Simulation summary

At the r2SCAN + spin-orbit coupling level, CaNa<sub>3</sub>Rb<sub>3</sub>Br<sub>8</sub> [R-3m] shows a r2SCAN band gap with spin-orbit coupling of 4.83 eV.
At the r2SCAN level, Ga<sub>2</sub>AuIrLa [P4/nmm] shows a theoretical band gap of 0.00 eV.
At the r2SCAN+rVV10 level, Ba<sub>3</sub>Te<sub>2</sub>F<sub>2</sub> [C2/m] shows a conduction-band density-of-states effective mass of 0.51 m_0, an effective density of states in the conduction band at 300 K of 9.1e+18 cm^-3, an energy separation to the next conduction band of 1.09 eV, a valence-band hole effective mass of 0.81 m_0, a DOS effective mass m*<sub>DOS</sub> (holes) of 1.4 m_0 and a hole effective density of states (Nv) at 300 K of 4.2e+19 cm^-3.
According to r2SCAN, Sn<sub>4</sub>CuV [P4/mcc] (remark: With all its spins parallel, the crystal lies 46 meV per spin above this order in r2SCAN, which is far less than in the model. So its spins don't follow the model, and none of these values can be relied on) has a T<sub>N</sub> of 872 K, a mean-field ordering temperature of 1270 K, a Weiss temperature of -987 K, a spin-wave bandwidth of 423 meV and a speed of the fastest magnons of 170 km s⁻¹.
At the r2SCAN level, Cd<sub>2</sub>MgRb<sub>3</sub>F<sub>9</sub> [P-3m1] shows a number of electrons in occupied 4p states per Rb atom of 6.0, a rubidium 4p band centre (filled states only, valence band top at zero) of -7.44 eV, a number of electrons in occupied 4d states per Cd atom of 9.9, a cadmium 4d band centre (filled states only, valence band top at zero) of -4.84 eV, a number of electrons in occupied 2p states per F atom of 5.8 and a fluorine 2p band centre (filled states only, valence band top at zero) of -1.56 eV.
According to r2SCAN, RuMg<sub>2</sub>B<sub>6</sub> [Pbam] has an EFG V<sub>zz</sub> (Ru) of 5.21 ×10²¹ V/m², an EFG asymmetry (Ru) of 0.58, a Ru quadrupolar coupling constant C<sub>Q</sub> (absolute value) of 58.0 MHz and a max. NQR freq. (Ru) of 16.4 MHz.
According to r2SCAN, K2LiMnH6 [P-3m1] has a magnetic moment of 0.20 μ_B/atom.
According to r2SCAN, TiCrPdO<sub>6</sub> [P4<sub>2</sub>nm] has a conduction-band density-of-states effective mass of 2.6 m_0, an effective density of states in the conduction band at 300 K of 1e+20 cm^-3, an energy difference from the first conduction band to the next with the same spin of 0.08 eV, a valence-band hole effective mass of 2.3 m_0, a DOS effective mass m*<sub>DOS</sub> (holes) of 3.3 m_0 and a hole effective density of states (Nv) at 300 K of 1.5e+20 cm^-3.
According to r2SCAN+U shifted to the HSE06 gap, WNbCaO<sub>6</sub> [Pc] has a theoretical absorption onset relative to the band gap of 0.41 eV, a direct absorption onset at α = 10 μm⁻¹ of 1.65 eV, an absorption coefficient at 589 nm from direct transitions of 14 per μm and a maximum theoretical PV efficiency for a 0.5-micrometer-thick absorber (direct absorption only) of 20.3 %.
According to r2SCAN, ScTlRb<sub>2</sub>F<sub>6</sub> [R-3] has a number of electrons in occupied 3d states per Sc atom of 1.1, a scandium 3d band centre (filled states only, valence band top at zero) of -3.11 eV, a number of electrons in occupied 2p states per F atom of 5.7 and a fluorine 2p band centre (filled states only, valence band top at zero) of -2.48 eV.
According to r2SCAN, RuMnNb<sub>2</sub> [P4/mmm] has a bulk modulus K of 243 GPa.
According to r2SCAN, VCaNaO<sub>4</sub> [Cmcm] has an average atomic basin volume of sodium from Bader analysis of 8.0 Å^3, an average atomic basin volume of calcium from Bader analysis of 13.2 Å^3, an average atomic basin volume of vanadium from Bader analysis of 7.5 Å^3 and an average atomic basin volume of oxygen from Bader analysis of 17.1 Å^3.
At the r2SCAN level, half-Heusler zirconium nickel stannide shows a slope of E<sub>g</sub> versus pressure of 5.9 meV/GPa, a theoretical slope of E<sub>g</sub> versus the natural logarithm of volume of -0.78 eV, a theoretical logarithmic volume derivative of the minimum direct bandgap of 0.33 eV and a bulk modulus of elasticity of 132 GPa.
According to HSE06, KEuS<sub>2</sub>O<sub>8</sub> [P-3m1] has a theoretical band gap of 2.84 eV.
At the r2SCAN level, Zn<sub>8</sub>Co<sub>4</sub>Sr [I4/mmm] shows an average volume per atom of 14.6 Å³/atom.
At the r2SCAN level, W<sub>4</sub>VNb<sub>5</sub> [P4/mmm] shows a ρ × λ (worst axis) of 15.2 ×10⁻¹⁶ Ω m².
At the HSE06 level, Tl<sub>3</sub>Rb<sub>2</sub>CsF<sub>6</sub> [C2/m] shows a theoretical band gap of 4.59 eV.
According to r2SCAN, LaNi2P2 [P4/nmm] has an avg. Bader charge (La) of 1.57 e, an avg. Bader charge (Ni) of -0.04 e and an avg. Bader charge (P) of -0.75 e.
At the r2SCAN level, Sn<sub>2</sub>ZnAuSr<sub>2</sub> [P-6m2] shows a Zn quadrupolar coupling constant C<sub>Q</sub> (absolute value) of 24.9 MHz and a max. NQR freq. (Zn) of 7.46 MHz.
At the r2SCAN level, Ir<sub>12</sub>Cr<sub>3</sub>V [P4/mmm] shows a V-site μ<sub>spin</sub> magnitude (incl. SOC) of 0.30 μB, a Cr-site μ<sub>spin</sub> magnitude (incl. SOC) of 2.38 μB and a net spin moment μ<sub>S</sub> from a spin-orbit calculation of 4.47 μB per formula unit.
According to r2SCAN shifted to the HSE06 gap, VPb<sub>2</sub>O<sub>2</sub>F<sub>5</sub> [P-1] has a direct absorption onset at α = 1 μm⁻¹ of 4.06 eV, a theoretical absorption onset relative to the band gap of 0.18 eV, a direct absorption onset at α = 10 μm⁻¹ of 4.36 eV, an absorption coefficient at 589 nm from direct transitions of 0.00 per μm and a maximum theoretical PV efficiency for a 0.5-micrometer-thick absorber (direct absorption only) of 0.0 %.
According to r2SCAN, Hf<sub>5</sub>BN<sub>4</sub> [I4/m] has an average atomic basin volume of hafnium from Bader analysis of 11.3 Å^3, an average atomic basin volume of boron from Bader analysis of 14.3 Å^3 and an average atomic basin volume of nitrogen from Bader analysis of 12.4 Å^3.
According to r2SCAN, AgYSeS [R-3m] has an E<sub>hull</sub> of 58 meV/atom, a cohesive energy E<sub>c</sub> of 4.57 eV/atom and a density of 5.47 g/cm^3.
According to HSE06, V<sub>8</sub>BaO<sub>21</sub> [P-1] has a theoretical fundamental gap including spin–orbit effects of 2.41 eV.